At the r2SCAN+rVV10 level, 4H-SiC(11-20) dosed from the pristine state to 11.2 adsorbed HF per nm² (A = 1.07 nm² per surface cell) (remark: a rebuilt layer, which a real surface needn't reach; from a provisional projection) shows a mean ICOHP in the starting surface of the silicon–carbon back bonds that remain intact, surface Si subsequently bonded to 1 added F of -8.34 eV and a mean ICOHP of the intact Si–C back bonds after modification, for surface Si bonded to 1 added F of -7.45 eV.